First-principles data

formula, system, method, remark, estimated outward kinetic energy of the ejected Cl atom after a recoil of 4.51 eV [eV]
clean Mo(110) + 7.2 Cl/nm², "recoil ejection of Cl from the surface, primary knock-on atom Cl in the topmost position, 3 Cl–Mo bonds to the slab, directed along the normal toward vacuum, 0.84 nm² cell, 0 K", r²SCAN molecular dynamics, not checked against measurements; the fragment may still share charge with the slab where its flight was stopped, 0.17